According to ωB97M-V//ωB97X-D3(BJ), the precursor complex for the gas-phase HfCl₄ + SiF₂ → Hf(SiClF₂)Cl₃ insertion (multiplicity = 1) (remark: not checked against measurements) has an enthalpy at 298 K relative to the separated reactants of -38.8 kJ/mol.
At the PW6B95-D3(BJ)//ωB97X-D3(BJ) level, the product complex of the gas-phase reaction Si(OCH3)3(CH2CH2CH3) + Si(OH)2(OSiH3)2 → Si(OCH3)2(CH2CH2CH3)(OSi(OH)(OSiH3)2) + CH3OH (singlet; second reactant: a molecular model of a geminal silanol; surface modeled: silica) (remark: not checked against measurements) shows an enthalpy at 298 K relative to the separated reactants of -73.9 kJ/mol.
At the PW6B95-D3(BJ)//ωB97X-D3(BJ) level, the pre-reaction adduct for gas-phase formation of MoO₂Br and SiBr(OSiH₃)₃ from MoO₂Br₂ and Si(OSiH₃)₃ (doublet; second reactant: a molecular model of an E′ centre, which is a threefold Si with an unpaired electron; surface modeled: silica) (remark: not checked against measurements) shows an enthalpy at 298 K relative to the separated reactants of -39.9 kJ/mol.
At the PW6B95-D3(BJ)//ωB97X-D3(BJ) level, the pre-reaction complex of the gas-phase oxidative addition RhCl(CO)₂ + CH₃OH → RhH(CH₃O)Cl(CO)₂ (multiplicity = 1) (remark: not checked against measurements) shows an enthalpy at 298 K relative to the separated reactants of -110.7 kJ/mol.
At the PW6B95-D3(BJ)//ωB97X-D3(BJ) level, the pre-reaction complex of the gas-phase oxidative addition RhCl(PF₃)₂ + SiH₂Cl₂ → Rh(SiH₂Cl)Cl₂(PF₃)₂ (multiplicity = 1) (remark: not checked against measurements) shows an enthalpy at 298 K relative to the separated reactants of -71.5 kJ/mol.
According to r2SCAN-D4//ωB97X-D3(BJ), the product complex of the gas-phase ligand exchange Cu(acac)2 + SiH2Cl2 → Cu(acac)Cl + SiH2ClOC(CH3)(CHC(CH3)(O)) (doublet; acac: acetylacetonate) (remark: not checked against measurements) has an enthalpy at 298 K relative to the separated reactants of -24.3 kJ/mol.
At the PW6B95-D3(BJ)//ωB97X-D3(BJ) level, an intermediate of the gas-phase ligand exchange TiCl4 + AlI3 → TiCl3I + AlClI2 (singlet, with both the old and the new bonds) (remark: not checked against measurements) shows an enthalpy at 298 K relative to the separated reactants of -52.3 kJ/mol.
According to ωB97M-V//ωB97X-D3(BJ) (ωB97X-V for some structures), the reactant complex of the gas-phase oxidative addition Ru(PhEt) + CH3OH → RuH(CH3O)(PhEt) (triplet; PhEt: ethylbenzene) (remark: not checked against measurements) has an enthalpy at 298 K relative to the separated reactants of -58.5 kJ/mol.
At the PBE0-D3(BJ)//ωB97X-D3(BJ) level, the post-reactive complex for RuCl₂(CO)₃ + BH₃ → RuHCl(CO)₃ + BH₂Cl (ligand exchange, gas phase) (multiplicity = 1) (remark: not checked against measurements) shows an enthalpy at 298 K relative to the separated reactants of -176.5 kJ/mol.
At the PBE0-D3(BJ)//ωB97X-D3(BJ) level, an intermediate formed when MoOF₄ undergoes gas-phase ligand exchange with AlI₃ to yield MoOF₃I and AlFI₂ (2S+1 = 1, bonds present: old and new, off-path structure) (remark: not checked against measurements) shows an enthalpy at 298 K relative to the separated reactants of -78.5 kJ/mol.
According to ωB97M-V//ωB97X-D3(BJ), the reactant complex of the gas-phase reaction MoO2Br2 + Si(OCH3)(OSiH3)3 → MoO2(OSi(OSiH3)3)Br + CH3Br (singlet; second reactant: a molecular model of a methoxy group; surface modeled: silica) (remark: not checked against measurements) has an enthalpy at 298 K relative to the separated reactants of -49.8 kJ/mol.
At the r2SCAN-D4//ωB97X-D3(BJ) level, the pre-reaction complex of the gas-phase oxidative addition Mo(CO)₅ + CH₃CH₂I → Mo(C₂H₅)I(CO)₅ (multiplicity = 1) (remark: not checked against measurements) shows an enthalpy at 298 K relative to the separated reactants of -91.9 kJ/mol.
According to PW6B95-D3(BJ)//ωB97X-D3(BJ), the pre-reaction complex in the gas-phase reaction of WCl₅ with Si(NH₂)₄ to give W(NHSi(NH₂)₃)Cl₄ and HCl (doublet; second reactant: a molecular model of an amino group; surface modeled: silicon nitride) (remark: not checked against measurements; strong spin-orbit coupling is left out) has an enthalpy at 298 K relative to the separated reactants of -126.3 kJ/mol.
At the r2SCAN-D4//ωB97X-D3(BJ) level, the reactant complex of the gas-phase reaction Hf(CH3CH(CH3)O)4 + SiH3OH → Hf(CH3CH(CH3)O)3(OSiH3) + CH3CH(CH3)OH (singlet; second reactant: a molecular model of a lone silanol, in its smallest model; surface modeled: silica) (remark: not checked against measurements) shows an enthalpy at 298 K relative to the separated reactants of -63.9 kJ/mol.
At the PBE0-D3(BJ)//ωB97X-D3(BJ) level, an intermediate of the gas-phase ligand exchange HfCl4 + Al(N(CH3)2)3 → Hf(N(CH3)2)Cl3 + Al(N(CH3)2)2Cl (spin multiplicity 1, containing both the breaking and the forming bonds) (remark: not checked against measurements) shows an enthalpy at 298 K relative to the separated reactants of -191.7 kJ/mol.
At the ωB97M-V//ωB97X-D3(BJ) level, the reactant complex of the gas-phase oxidative addition Mo(CH2CHCH2)Cp(CO) + SiH2Cl2 → MoH(CH2CHCH2)(SiHCl2)Cp(CO) (multiplicity = 1) (remark: not checked against measurements) shows an enthalpy at 298 K relative to the separated reactants of -61.4 kJ/mol.
At the PW6B95-D3(BJ)//ωB97X-D3(BJ) level, the exit-channel complex of the gas-phase RuOF₄ + SiCl₃ → RuOF₃ + SiCl₃F abstraction (2S+1 = 2) (remark: not checked against measurements) shows an enthalpy at 298 K relative to the separated reactants of -388.2 kJ/mol.
At the r2SCAN-D4//ωB97X-D3(BJ) level, the product complex (PC) for the silylation InF₃(g) + SiH₄(g) → In(SiH₃)F₂(g) + HF(g) (multiplicity = 1) (remark: not checked against measurements) shows an enthalpy at 298 K relative to the separated reactants of -87.3 kJ/mol.
According to ωB97M-V//ωB97X-D3(BJ), an intermediate of the gas-phase ligand exchange Al(CH3CH(CH3)O)(CH3)2 + SiH2Cl2 → Al(CH3)2Cl + SiH2ClOCH(CH3)2 (2S+1 = 1, bonds present: old and new, off-path structure) (remark: not checked against measurements) has an enthalpy at 298 K relative to the separated reactants of -63.0 kJ/mol.
According to PBE0-D3(BJ)//ωB97X-D3(BJ), the reactant complex of the gas-phase reaction Hf(CH3O)3Cp + Si(O)(OSiH3)2 → Hf(OSi(OCH3)(OSiH3)2)(CH3O)2Cp (singlet; second reactant: a molecular model of a silanone, which is an Si=O; surface modeled: silica) (remark: not checked against measurements) has an enthalpy at 298 K relative to the separated reactants of -202.4 kJ/mol.
At the PW6B95-D3(BJ)//ωB97X-D3(BJ) level, the post-reactive complex for NbCl₅ + AlI₃ → NbCl₄I + AlClI₂ (ligand exchange, gas phase) (multiplicity = 1) (remark: not checked against measurements) shows an enthalpy at 298 K relative to the separated reactants of -103.7 kJ/mol.
According to ωB97M-V//ωB97X-D3(BJ), the product complex of the gas-phase silylation Ta((CH3)3CN)(N(CH3)2)3 + Si2H6 → Ta((CH3)3CN)(N(CH3)2)2(SiH3) + SiH3N(CH3)2 (multiplicity = 1) (remark: not checked against measurements) has an enthalpy at 298 K relative to the separated reactants of -8.3 kJ/mol.
At the ωB97M-V//ωB97X-D3(BJ) level, the post-reactive complex for HfCl₄ + Al(C₂H₅)₃ → Hf(C₂H₅)Cl₃ + Al(C₂H₅)₂Cl (ligand exchange, gas phase) (multiplicity = 1) (remark: not checked against measurements) shows an enthalpy at 298 K relative to the separated reactants of -89.9 kJ/mol.
At the ωB97M-V//ωB97X-D3(BJ) level, the reactant complex of the gas-phase abstraction Ir(EtCp)(chd) + CH3 → Ir(cyclo[C(CHCH3)CHCHCHCH])(chd) + CH4 (doublet; chd: 1,3-cyclohexadiene) (remark: not checked against measurements) shows an enthalpy at 298 K relative to the separated reactants of -4.3 kJ/mol.